Q: What does DD-PBE0 on HSE06 geometries give for an interstitial Ir atom (Ir<sub>i</sub>) in α-alumina [R-3c] (charge 0, spin 1/2, about C1 symmetry, nucleus: Ir with 5 O at 2.01 to 2.48 Å and 1 Al at 2.18 Å, part of the defect and with the most spin) (remark: transition-metal guests' couplings missed their lab check; this charge is never the stable one; much of the isotropic part may be the PAW potential's error; the PAW potential made test molecules' isotropic parts too large; the orbital term is left out, and may be large; the isotropic part lacks core polarization)?
A: The ¹⁹³Ir isotropic hyperfine coupling constant A<sub>iso</sub> is -229 MHz.

Task: estimate the DD-PBE0 on HSE06 geometries result for interstitial Ir in beta-Si3N4 [P63/m] (charge +1, spin 1, about S6 symmetry, nucleus: Ir with 6 N at 2.46 Å and 6 Si at 2.81 Å, part of the defect and with the most spin) (remark: transition-metal guests' couplings missed their lab check; much of the isotropic part may be the PAW potential's error; the PAW potential made test molecules' isotropic parts too large; the orbital term is left out, and may be large; the isotropic part lacks core polarization).
Answer: ¹⁹³Ir isotropic hyperfine coupling constant A<sub>iso</sub> -171 MHz